ZnGaSnBi₃ [No. 44] | DFT-r2SCAN | ΔH_f: 0.05 eV/atom
Mn₄Al [No. 87] | DFT-PBEsol | average volume per atom: 10.8 Å^3/atom
Fe₄CoAl₅ [No. 123] | DFT-PBEsol | net magnetization: 0.26 μ_B/atom
Ta₃As₂ [No. 83] | DFT (LDA) | D(E) averaged from about 0.4 eV below to about 0.4 eV above E_F: 0.520 states/eV per atom
TaTi₂Se₆ [No. 12] | r²SCAN+D3(BJ) | average volume per atom: 22.5 Å^3/atom
BaPd₂S₄ [No. 11], -1.6% (001) biaxial strain | DFT-HSE06 | calculated smallest valence-to-conduction band gap at the same k-point: 1.764 eV
ordered Zn₀.₂Hg₀.₈Se₀.₂Te₀.₈ [No. 44] | DFT-PBEsol | average volume per atom: 32.1 Å^3/atom
Nb₂Se₃ [No. 11], +3.6% (100) biaxial strain | DFT-HSE06 | D(E) averaged from about 0.2 eV below to about 0.2 eV above E_F: 0.389 states/eV per atom | total energy per atom referenced to zero strain: 26.02 meV/atom | half-trace of the in-plane stress tensor (compression negative): 4.938 GPa
dolomite-type Cd₀.₅Mg₀.₅CO₃ [No. 148] | DFT-HSE06 | electron band mass: 0.90 m0
ordered Cd₀.₆Zn₀.₄Se₀.₆Te₀.₂S₀.₂ [No. 8] | PET-OMat-S (machine-learned potential) | ΔH_f: -0.60 eV/atom
Ca₅Mg₄Al [No. 123] | r²SCAN-L | average volume per atom: 29.1 Å^3/atom
In₂B₄PSb₅ [No. 156], +0.75% (0001) biaxial strain | r²SCAN+rVV10 | lattice strain Δd/d_0 of the (0001) planes: -0.373 %
SrZrTeO₆ [No. 149] | r²SCAN0 | calculated smallest valence-to-conduction band gap at the same k-point: 5.939 eV
Nb₂Mn₂FeAl [No. 63] | PET-OMat-S (machine-learned potential) | average volume per atom: 13.8 Å^3/atom
TiSi3O8 [Cmmm] | G0W0+BSE | binding energy of the first direct exciton: 0.764 eV | n at 589 nm including e–h interaction: 1.999
C₂H₆Br₅SeTa [No. 36] | PET-OMat-S+D3(BJ) (machine-learned potential) | average volume per atom: 19.8 Å^3/atom